Calculations on CuZn2AlTe4 (copper zinc aluminum telluride) (I-42m) with HSEsol yield a theoretical band gap of 2.21 eV.
Calculations on Tl6MgCl8 (thallium magnesium chloride) (Fm-3m) with HSEsol yield a theoretical band gap of 3.23 eV.
With HSE, we obtain for Y2MoO5 (yttrium molybdenum oxide) (Pnma) a theoretical band gap of 2.65 eV.
With HSE, we obtain for KCdAs (P4/nmm) a theoretical band gap of 0.83 eV.
Calculations on MgInAlO4 (magnesium indium aluminum oxide) (Cmcm) with r²SCAN yield a theoretical band gap of 2.72 eV.
Calculations on PtIn6Ga2O8 (platinum indium gallium oxide) (Fm-3m) with HSE yield a theoretical band gap of 1.59 eV.
Calculations on Zn24Ga23AsO24N24 (Cm) with HSE yield a theoretical band gap of 2.03 eV.
Calculations on alpha-BeO with DD-RSH-CAM yield a theoretical band gap of 11.71 eV. In the lab, BeO (P63mc) shows a band gap of 10.4 eV.
With r2SCAN+rVV10, we obtain for AlB2-type B2Hf (non-spin-polarized) a theoretical band gap of 0.00 eV. When B2Hf (P6/mmm) is measured, the band gap is 0 eV (a metal, no gap).
Calculations on CaYAlO4 (calcium yttrium aluminum oxide) (I4mm) with r2SCAN+rVV10 yield a theoretical band gap of 4.04 eV.
Calculations on Pr2CuGa3 intermetallic (P3m1) with GGA-PBEsol (remark: 4f levels left out) yield a theoretical band gap of 0.00 eV.
With DD-r2SCANH with spin-orbit coupling, we obtain for B2NbO6Tl (Pna21) a theoretical band gap of 5.83 eV.